Simulation summary

Within HSE06 on r2SCAN geometries, a Zn atom (neighbours O at 1.89, 1.92 and 1.92 Å; H at 1.68 Å; nearest metal Ga at 2.82 Å; 1.68 Å from the defect) at an O vacancy holding two H (charge +1; as two H on metals; the missing O was bonded to 2 In and 2 Zn; nearest metals In at 2.0 Å, In at 2.2 Å, Zn at 2.2 Å, Zn at 2.3 Å and Ga at 3.4 Å) in low-density a-InGaZnO4 (ρ = 5.24 g/cm³) (remark: a learned potential made the glass; this form is never the stable one in HSE06) is found to have a site-projected s spin magnetisation (PAW sphere) of -0.010 electrons, a p-orbital spin population in the atom's PAW sphere of 0.020 electrons and a n_d↑ − n_d↓ in the atom's PAW sphere of 0.074 electrons.
A Ga atom (neighbours O at 1.85, 1.91 and 1.92 Å; nearest metal Ga at 3.11 Å; 1.71 Å from the defect) with the most spin in its sphere at an O vacancy (charge +1; the missing O was bonded to 1 In, 2 Ga and 1 Zn; nearest metals Ga at 1.7 Å, Zn at 2.2 Å, In at 2.6 Å, Ga at 2.8 Å and Ga at 3.1 Å) in amorphous multicomponent oxide with In, Ga and Zn cations in a mole ratio of 1:3:6 was studied in HSE06 on r2SCAN geometries (remark: a learned potential made the glass; this form is never the stable one in HSE06), where its site-projected s spin magnetisation (PAW sphere) equals 0.122 electrons, its p-orbital spin population in the atom's PAW sphere equals 0.095 electrons and its n_d↑ − n_d↓ in the atom's PAW sphere equals 0.008 electrons.